DFT results

| Crystal | Case | Method | Remark | Base-10 logarithm of the gas permeability of that cell in mol/(m·s·Pa) at 25 °C in the dilute limit | Base-10 logarithm of the gas permeability of that cell in mol/(m·s·Pa) at 200 °C in the dilute limit | Base-10 logarithm of the gas permeability of that cell in mol/(m·s·Pa) at 400 °C in the dilute limit |
|---|---|---|---|---|---|---|
| amorphous organosilicate dielectric (SiCOH) averaging 0.67 methyl groups per silicon atom (simulated as Si27C18O45H54) | one Xe atom, at one cell's bottleneck, centred 1.86 Å from the nearest atom of the undisturbed glass, closest contact Xe to H 3.00 Å | transition-state theory on r2SCAN+rVV10 | not checked against measurements; the glass is a bond-switching model; one of the path's saddles is unconfirmed, so the barrier may be too low; a lower path may be missing; uncertain by an order of magnitude or more; a real film may be far more permeable | -22.1 | -19.0 | -17.4 |
| a-C:H with 36 at.% H (modeled as C96H54) | one N2 molecule, at one cell's bottleneck, in a ring of 21 C atoms, centred 1.34 Å from the nearest atom of the undisturbed glass, closest contact N to H 2.03 Å | transition-state theory on r2SCAN+rVV10 | not checked against measurements; the glass is a bond-switching model; for the intact gas, which may also react with the glass; uncertain by an order of magnitude or more; a real film may be far more permeable | -39.3 | -30.4 | -25.8 |